Calculated properties

RPBE//rev-vdW-DF2 run on C2H6/Ir(211) (remark: the same calculation in rev-vdW-DF2 missed its lab check) finished: adsorption energy (negative if bound) = 0.18 eV, formation energy (against CH4(g) and H2(g)) = 1.01 eV
RPBE//rev-vdW-DF2 run on Al(CH3)F2 adsorbed on Ru(0001) (remark: the same calculation in rev-vdW-DF2 missed its lab check; some starts fell apart, so it may be short-lived) finished: adsorption energy (negative if bound) = -0.59 eV, formation energy (against Al(s), CH4(g), HF(g) and H2(g)) = -2.47 eV
rev-vdW-DF2 run on SiCl4 on NH-covered TiN(111) (θ = 1 ML NH, next-layer N sites), coverage 1.08 per nm², intact (remark: not checked against measurements; an idealized termination) finished: adsorption energy (negative if bound) = -0.35 eV
RPBE//rev-vdW-DF2 run on adsorbed CH2NH on the Al-terminated γ-TiAl(110) surface (remark: the same calculation in rev-vdW-DF2 missed its lab check) finished: adsorption energy (negative if bound) = -0.71 eV, formation energy (against CH4(g), NH3(g) and H2(g)) = 1.74 eV
RPA+rSE@PBEsol//r²SCAN+rVV10 run on SiCl4 on dehydrated amorphous SiO2 with strained, exposed Si and 1.4 free OH/nm², coverage 0.69 per nm², intact (remark: not checked against measurements; one small patch, and a learned potential made the glass; the surface is metastable, as it has a lower form; at best metastable, as a reacted form is lower in r2SCAN+rVV10) finished: adsorption energy (negative if bound) = -0.52 eV
r²SCAN+rVV10 run on RuCpEt(CO)2 adsorbed on amorphous Si3N4 with 4.3 NH2 and 4.3 NH per nm², coverage 0.86 per nm², intact (remark: not checked against measurements; one small patch, and a learned potential made the glass; the surface is metastable, as it has a lower form; at best metastable, as a reacted form is lower in r2SCAN+rVV10) finished: adsorption energy (negative if bound) = -0.82 eV
rev-vdW-DF2//r²SCAN+rVV10 run on N atom adsorbed on the amorphous HfO2 surface at 6.7 OH/nm², coverage 0.84 per nm² (remark: not checked against measurements; one small patch, and a learned potential made the glass; a bond of the surface opens) finished: adsorption energy (negative if bound) = -1.94 eV, adsorption energy (against half a free N2 molecule) = 3.22 eV
ωB97M-V//r²SCAN+rVV10 run on HF on InP(100)(2×2) terminated by P dimers carrying one H per dimer, coverage 0.72 per nm², intact (remark: not checked against measurements) finished: adsorption energy (negative if bound) = -0.34 eV
rev-vdW-DF2//r²SCAN+rVV10 run on ZrCp(NMe2)3 adsorbed on bare Si(100), with buckled dimers (p(2×2)), coverage 0.85 per nm², intact (remark: the same calculation in r2SCAN+rVV10 missed its lab check; partly dissociated, with a bond stretched by over 18%) finished: adsorption energy (negative if bound) = -3.19 eV
rev-vdW-DF2//r²SCAN+rVV10 run on HCl adsorbed on Si0.5Ge0.5(100) with OH on the Si and H on the Ge of each dimer, on alternate sides of the row, coverage 0.82 per nm², intact (remark: not checked against measurements; one random arrangement of the alloy) finished: adsorption energy (negative if bound) = -0.48 eV
RPBE-D3//r²SCAN+rVV10 run on HfCl4 adsorbed on fluorinated anatase TiO2(001), with 4.7 terminal F per nm², coverage 0.78 per nm², intact (remark: not checked against measurements; the real surface's reconstruction is left out) finished: adsorption energy (negative if bound) = -0.39 eV
vdW-DF2 run on AlCl adsorbed on the bare (111) facet of Cu, coverage 1.14 per nm², intact (remark: the same calculation in r2SCAN+rVV10 missed its lab check) finished: adsorption energy (negative if bound) = -1.37 eV
optB88-vdW//rev-vdW-DF2 run on CH2CHCHCO/Rh(111) (remark: the same calculation in rev-vdW-DF2 missed its lab check) finished: adsorption energy (negative if bound) = -2.87 eV, formation energy (against CH4(g), H2O(g) and H2(g)) = 3.44 eV
rev-vdW-DF2 run on MoO2Br adsorbate on the silicon-terminated (112) face of tetragonal-phase MoSi2 (remark: this method missed its lab check; the surface itself rearranges) finished: adsorption energy (negative if bound) = -4.90 eV, formation energy (against Mo(s), HBr(g), H2O(g) and H2(g)) = -3.18 eV
rev-vdW-DF2//r²SCAN+rVV10 run on hexafluorobutadiene adsorbed on hydroxylated α-Al2O3(0001), with 15.3 bridging OH per nm², coverage 0.73 per nm², intact (remark: not checked against measurements) finished: adsorption energy (negative if bound) = -0.52 eV
RPBE//rev-vdW-DF2 run on AlH3(N(CH3)3) adsorbed on Mo(110) precovered with 5.3 Br per nm², 1.12 nm² cell (remark: the same calculation in rev-vdW-DF2 missed its lab check on clean surfaces; the layer rearranges into a higher form than its reference, and a lower one may exist; it may split as it lands) finished: adsorption energy (negative if bound) = -1.53 eV
r²SCAN+rVV10 run on MoCl5 adsorbed on a freestanding graphene sheet, coverage 0.77 per nm², intact (remark: not checked against measurements) finished: adsorption energy (negative if bound) = -0.72 eV
RPBE-D3//r²SCAN+rVV10 run on B2H6 adsorbed on hydroxylated monoclinic ZrO2(-111), with 4.5 bridging OH per nm², coverage 0.75 per nm², intact (remark: not checked against measurements; at best metastable, as a reacted form is lower in r2SCAN+rVV10) finished: adsorption energy (negative if bound) = -0.49 eV
RPBE-D3//r²SCAN+rVV10 run on Pt(MeCp)Me3 adsorbed on fluorinated β-Ga2O3(010), with 2.9 terminal F and 8.7 bridging F per nm², coverage 0.73 per nm², intact (remark: not checked against measurements; the surface is metastable, as it has a lower form; a bond of the surface opens) finished: adsorption energy (negative if bound) = -1.14 eV
rev-vdW-DF2 run on NiI2/δ-Ni2Si(100) (Ni-terminated, axes b < a < c) (remark: this method missed its lab check; some starts fell apart, so it may be short-lived) finished: adsorption energy (negative if bound) = -4.72 eV, formation energy (against Ni(s), HI(g) and H2(g)) = -3.83 eV
r²SCAN+rVV10//rev-vdW-DF2 run on C2H2 on the Al-precovered (12.8 atoms nm⁻²), Al/Ni-terminated NiAl(110) surface, 0.94 nm² cell (remark: the same calculation in rev-vdW-DF2 missed its lab check on clean surfaces) finished: adsorption energy (negative if bound) = -2.20 eV, change in adsorption energy from the clean surface (positive if weaker) = 0.25 eV